## tetragonal LaPt2ZnSi in P4/nmm, Al-for-Zn substitution (Al_Zn), doped with 25% aluminum
HSE06 hybrid DFT results
density of states within about 0.4 eV of the Fermi energy: 0.551 states/eV per atom

## tetragonal Ca3Cu4Ga4 in I-42m, Cd-for-Ga substitution (Cd_Ga), 1 out of 12
r2SCAN meta-GGA results
density of states within about 0.4 eV of the Fermi energy: 0.439 states/eV per atom

## cubic V7Pd in Im-3m
rSCAN results
remark: doubtful: the average over energy may be far from the value at the Fermi level itself, and can even change the other way
density of states within about 0.4 eV of the Fermi energy: 1.246 states/eV per atom

## tetragonal CrTi2ZrN4 in I4/mmm, neutral Ti vacancy (V_Ti), simulation box of 32 atoms
r2SCAN meta-GGA results
density of states within about 0.4 eV of the Fermi energy: 0.380 states/eV per atom
electron spin polarization in an energy window around EF: 13.94 %
net μ_spin per cell: 10.83 μB
largest single-site spin moment (m_max): 2.838 μB

## orthorhombic TiNi3Si4 in Pmc21, Sb-for-Si substitution (Sb_Si) (site 3 of 4), doped with 6.25% antimony
r2SCAN meta-GGA results
density of states within about 0.4 eV of the Fermi energy: 0.412 states/eV per atom

## triclinic WInOBr4 in P-1
BEEF-vdW results
density of states within about 0.4 eV of the Fermi energy: 0.553 states/eV per atom

## rhombohedral Ca3LaY3Te8 in R-3m, neutral Ca vacancy (V_Ca), simulation box of 30 atoms
r2SCAN meta-GGA results
density of states within about 0.4 eV of the Fermi energy: 0.266 states/eV per atom

## Ti5MnIr6 in Immm, neutral Mn-on-Ir antisite (13-fold site), 24-atom cell
BEEF-vdW results
density of states within about 0.4 eV of the Fermi energy: 0.671 states/eV per atom
electron spin polarization in an energy window around EF: -8.66 %
net μ_spin per cell: 2.801 μB
largest single-site spin moment (m_max): 2.102 μB

## fcc Ir in Fm-3m, Pt substituting for Ir, 1 in 27
DFT (PBEsol) results
density of states within about 0.4 eV of the Fermi energy: 0.946 states/eV per atom

## monoclinic TaWMo2N4 in C2, neutral Mo vacancy (V_Mo) (site 1 of 2), simulation box of 24 atoms
HSEsol+SOC results
density of states within about 0.4 eV of the Fermi energy: 0.249 states/eV per atom

## tetragonal BaYIn2 in P4/mmm
r²SCAN+SOC results
density of states within about 0.4 eV of the Fermi energy: 0.607 states/eV per atom

## Zr3TaSe8, sheet
r2SCAN meta-GGA results
density of states within about 0.4 eV of the Fermi energy: 0.308 states/eV per atom

## orthorhombic MoRu2Ni2 in Fmm2
optB88-vdW results
density of states within about 0.4 eV of the Fermi energy: 1.308 states/eV per atom

## orthorhombic Fe6Co3Pt4Ni3 in Cmmm, Cr-for-Fe substitution (Cr_Fe) (next to 2 Co, 4 Fe, 2 Ni and 4 Pt), 1 out of 12
DFT (PBEsol) results
remark: doubtful
density of states within about 0.4 eV of the Fermi energy: 0.912 states/eV per atom
electron spin polarization in an energy window around EF: -33.53 %
net μ_spin per cell: 43.26 μB
largest single-site spin moment (m_max): 2.799 μB

## CaPdZn11 in P-1, Ag substituting for Zn (next to 1 Ca, 1 Pd and 12 Zn), 1 in 22
r²SCAN-L results
density of states within about 0.4 eV of the Fermi energy: 0.333 states/eV per atom

## orthorhombic Sr2MnCu3Ge4 in C222, Y-for-Sr substitution (Y_Sr), 1 out of 6
r2SCAN meta-GGA results
density of states within about 0.4 eV of the Fermi energy: 0.364 states/eV per atom
electron spin polarization in an energy window around EF: 15.07 %
largest single-site spin moment (m_max): 3.882 μB